First-principles data

the study of doping limits (r2SCAN+rVV10, against HSE06's band edges) run on MgBeTe2 (I-42d) finished: p-type doping limit above the valence-band top = -0.31 eV, n-type doping limit below the conduction-band bottom = 0.56 eV
r2SCAN+rVV10 run on Na2NiRh3Si4 (Pmm2) finished: net moment = 0.00 μB/atom
r2SCAN run on MnCu3 (Pm-3m) finished: calculated band gap = 0.00 eV
HSE06 run on Nd2O3 (P-3m1) (remark: 4f levels left out) finished: calculated least direct gap = 5.68 eV; vs experimental value: Nd2O3 (C-form, Ia-3): optical gap = 4.0 eV (film, 298 K, UV absorption edge)
HSE06 run on BaSr2BiI3 (P3121) finished: energy of formation = -1.67 eV/atom
r2SCAN run on Ti2VN3 (Immm) finished: energy of formation = -1.73 eV/atom
r2SCAN+rVV10 run on (010)-oriented GdAg11GaAs3Se16 surface (Cm) finished: ionization energy = 5.45 eV
r2SCAN run on Y10Hf13N24 (P-3m1) finished: calculated band gap = 0.00 eV
r2SCAN run on Cs2MgAuAs (P63/mmc) finished: volume = 38.3 Å³/atom
BEEF-vdW, on RPBE's structures run on (010)-oriented KPt2AgAu2 surface (Cmmm), slab: large (remark: relaxed again to a volume 10% larger than its try's) finished: adsorption energy of OH by BEEF-vdW = -0.79 eV
r2SCAN run on K2Zn3O4 (C2/c) finished: volume = 14.5 Å³/atom
r2SCAN+rVV10 run on NaAg3Ge4Si3S12 (R3c) finished: energy above competing phases = 17 meV/atom
r2SCAN+rVV10 run on gallia (Ga2O3) (P-3m1) finished: net moment = 0.00 μB/atom
r2SCAN run on Y3ScO6 (R3) finished: density = 4.92 g/cm³, energy above competing phases = 61 meV/atom, cohesive energy = 7.15 eV/atom
r2SCAN run on Zr3N2 (R-3c) finished: shear modulus = 122 GPa, Young's modulus = 306 GPa
r2SCAN run on CaYbNi4 (F-43m) finished: bulk modulus = 110 GPa